Simulation summary

Task: estimate the ωB97X-D3(BJ) result for the reactant complex (RC) for the ligand-exchange reaction TaH(CH<sub>3</sub>)<sub>2</sub>Cl<sub>2</sub> + BH<sub>3</sub> → TaH<sub>2</sub>(CH<sub>3</sub>)Cl<sub>2</sub> + BH<sub>2</sub>CH<sub>3</sub> in the gas phase (singlet spin state).
Answer: H-B Mayer bond order (additional bond between the two reactants) 0.61 and total Hirshfeld charge on the first reactant's atoms 0.12 e